Calculated properties

Calculations on rhombohedral Rh$_{3}$CoAs$_{4}$S$_{4}$ (R3) with HLE17 yield a m$_{h}$* (harmonic average over directions) of 0.441 m_0 and an optical transition energy (median) of 2.760 eV.

With r2SCAN+D3(BJ), we obtain for a two-dimensional crystal of orthorhombic BiSbTe$_{3}$ (Pmn2$_{1}$) (2-layer) (remark: doubtful) a m$_{h}$* (harmonic average over directions) of 0.564 m_0.

With LDA, we obtain for monoclinic ZnMg$_{2}$N$_{2}$ (C2/m) (remark: doubtful) a m$_{h}$* (harmonic average over directions) of 0.434 m_0.

With vdW-DF2, we obtain for orthorhombic Sn$_{2}$SrO$_{3}$ (Cmcm) a m$_{h}$* (harmonic average over directions) of 0.406 m_0.

Calculations on tetragonal SnZn$_{2}$Se$_{4}$ (P$\bar{4}$2m) with r²SCAN yield a m$_{h}$* (harmonic average over directions) of 0.330 m_0 and an optical transition energy (median) of 5.159 eV.

Calculations on monoclinic GaZnMgPN$_{4}$ (Pc) with LDA yield a m$_{h}$* (harmonic average over directions) of 1.267 m_0.

Calculations on cubic spinel Zn$_{2}$GeO$_{4}$ with HSE06 yield a m$_{h}$* (harmonic average over directions) of 1.168 m_0.

Calculations on rhombohedral Ag$_{3}$K$_{3}$Sb$_{2}$ (R$\bar{3}$m) with rev-vdW-DF2 (remark: doubtful) yield a m$_{h}$* (harmonic average over directions) of 0.545 m_0.

Calculations on monoclinic Mg$_{6}$S$_{5}$Se (C2/m) with LDA (remark: doubtful) yield a m$_{h}$* (harmonic average over directions) of 0.477 m_0.

With vdW-DF3-opt2, we obtain for tetragonal ordered Ga$_{0.2}$Al$_{0.8}$As (I$\bar{4}$m2) a m$_{h}$* (harmonic average over directions) of 0.198 m_0.

Calculations on rhombohedral ordered IrBiTe$_{0.75}$S$_{0.25}$ (R3) with r²SCAN (remark: doubtful: the gap is so narrow that the bands may be inverted) yield a m$_{h}$* (harmonic average over directions) of 0.265 m_0.

With PBEsol, we obtain for Sr3CaZn4O8 (Pm) (remark: doubtful) a m$_{h}$* (harmonic average over directions) of 3.243 m_0.

With BLYP+D3, we obtain for Li2ZnGeS4 (Fmm2) (remark: doubtful) a m$_{h}$* (harmonic average over directions) of 1.386 m_0.

Calculations on tetragonal ordered KIn$_{0.5}$Ga$_{0.5}$Te$_{2}$ (I$\bar{4}$) with MVS yield a m$_{h}$* (harmonic average over directions) of 0.606 m_0.

Calculations on a two-dimensional crystal of rhombohedral GeSe (R$\bar{3}$m) (2-layer) with WC yield a m$_{h}$* (harmonic average over directions) of 0.242 m_0.

Calculations on monoclinic ordered Ga$_{0.6}$Al$_{0.4}$P$_{0.2}$As$_{0.8}$ (Cm) with WC yield a m$_{h}$* (harmonic average over directions) of 0.180 m_0.